First-principles data

| formula | symmetry | system | theory | remark | result |
|---|---|---|---|---|---|
| CoAgAl2 | Fm-3m | - | TASK | - | electronic density of states near the Fermi level (within about 0.2 eV) 0.539 states/eV per atom; mean magnitude of the group velocity on the Fermi surface 5.530 10⁵ m/s |
| SrRuSi2 | - | (010) film, about 8 Å thick (on the ordered crystal's own axes), with Os for the outermost Ru | DFT-PBEsol | - | work function Φ 3.65 eV |
| ScNiAlN | No. 129 | - | PET-OMat-S (machine-learned potential) | - | B_0 137 GPa |
| Hf8C4N3 | No. 12 | neutral interstitial O atom (O_{i}), relative to the pure elements, supercell of 30 atoms | DFT (r2SCAN) | doubtful | defect formation enthalpy ΔH_f -5.16 eV |
| Al4ZrSiO10 | No. 38 | - | DFT-PBEsol | - | ε_s 16.2 |
| Mn3Al10 | No. 194 | Zn at the Mn position (Zn_{Mn}), 1 of 6 replaced | DFT (LDA) | doubtful | net magnetic moment of the simulation cell (spin only) 2.189 Bohr magnetons |
| WAgCu | No. 107 | - | hybrid DFT (HSE06) | doubtful: it includes the strain energy of another functional's geometry | formation energy 0.53 eV/atom |
| ordered Cd0.8Zn0.2S | - | film, in (010) orientation,, ~10 Å thick ({110} of the parent cubic lattice), outermost S replaced by Se | DFT (LDA) | - | calculated E_g 1.26 eV |
| PdAu4Ag3(100) slab | No. 139 | film thickness 4.0 Å | HSE12s | - | electronic density of states near the Fermi level (within about 0.2 eV) 0.211 states/eV per atom |
| ScPtSn | F-43m | (110) surface, 11.2 Å film | WC | - | calculated E_g 0.00 eV |
| ordered In0.4Ga0.6P0.2As0.8 | No. 8 | neutral Ga vacancy (V_{Ga}) (next to 2 As and 2 P), simulation box of 30 atoms | DFT (r2SCAN) | - | calculated largest gap near E_F 0.677 eV; calculated HOMO-LUMO gap 0.000 eV |
| Co3CuS8 | No. 148 | - | DFT-PBEsol | - | lattice parameter a 7.736 Å; length of lattice vector c 9.434 Å |
| Nb2In | No. 139 | neutral In vacancy (V_{In}), simulation box of 27 atoms | DFT (r2SCAN) | - | average outward displacement of the defect's nearest neighbors -0.035 Å; maximum displacement of a host atom from its unrelaxed position 0.285 Å |
| Au6Ag5In(001) slab | No. 71 | film thickness 6.1 Å | hybrid DFT (HSE06) | - | calculated E_g 0.00 eV |
| SrIrNiZn | No. 160 | - | DFT-PBEsol | - | formation energy -0.19 eV/atom |
| Y2FeCo3 | No. 194 | - | DFT (r2SCAN) | doubtful: it includes the strain energy of another functional's geometry | formation energy -0.07 eV/atom |